Crystal; System; Functional; Shortest Cu–Ni interatomic distance involving the solute [Å]; Shortest Cu–Si interatomic distance involving the solute [Å]; Bader charge on the Cu solute atom [e]; Voronoi atomic volume of segregated Cu [Å3]
NiSi (MnP-type), (101) twin boundary, Cu on Si site; preferred segregation site, areal solute density 1/1.01 nm⁻²; r2SCAN; 2.47; 2.52; 0.05; 13.2